Computed values

Within DFT-r2SCAN, Na2VAs2 (sodium vanadium arsenide) (Ibam, #72) is found to have an energy separation to the next valence band of the same spin of 0.14 eV.
Within r2SCAN+U+rVV10, TlFeCl5 (P-1) is found to have an energy separation to the next valence band of the same spin of 0.02 eV.
Gd4O4Se4Zr (C2/m, #12) was studied in DFT-r2SCAN, where its energy separation to the next valence band of the same spin equals 0.00 eV.
Tl3Np2PuSe6 (C2/m) was studied in r2SCAN+rVV10, where its energy separation to the next valence band of the same spin equals 0.09 eV.
Mg2MnSe3 (magnesium manganese selenide) (Imm2, #44) was studied in r2SCAN+rVV10, where its energy separation to the next valence band of the same spin equals 0.04 eV.
Within r2SCAN+U, NaCr2MoF8 (sodium chromium molybdenum fluoride) (C2/m, #12) is found to have an energy separation to the next valence band of the same spin of 0.00 eV.
Within r2SCAN+U, B2MnO6Si (R-3, #148) is found to have an energy separation to the next valence band of the same spin of 0.00 eV.
Ca2CoF7 (Pnma) was studied in r2SCAN+U, where its energy separation to the next valence band of the same spin equals 0.00 eV.
Within DFT-r2SCAN, Rb2PaF6 (rubidium protactinium fluoride) (P42/mnm, #136) is found to have an energy separation to the next valence band of the same spin of 0.00 eV.
Within DFT-r2SCAN, KFe2Se3 (potassium iron selenide) (Cmcm, #63) is found to have an energy separation to the next valence band of the same spin of 0.00 eV.
Sc3PuS6 (scandium plutonium sulfide) (P21/m, #11) was studied in DFT-r2SCAN, where its energy separation to the next valence band of the same spin equals 0.00 eV.
Na2SrPuSe4 (sodium strontium plutonium selenide) (P2/m, #10) was studied in r2SCAN+rVV10, where its energy separation to the next valence band of the same spin equals 0.00 eV.
Cl4I2Rb2W (I4/mmm, #139) was studied in r2SCAN+U+rVV10, where its energy separation to the next valence band of the same spin equals 0.00 eV.
CuMg30TiO32 (P4/mmm) was studied in r2SCAN+U, where its energy separation to the next valence band of the same spin equals 0.21 eV and its energy distance to the opposite-spin VBM equals 0.01 eV.
Within r2SCAN+rVV10, Cs3PtO2 (cesium platinum oxide) (Pnnm, #58) is found to have an energy separation to the next valence band of the same spin of 0.00 eV.
hexagonal H3Pu (P63/mmc, #194) was studied in DFT-r2SCAN, where its energy separation to the next valence band of the same spin equals 0.46 eV.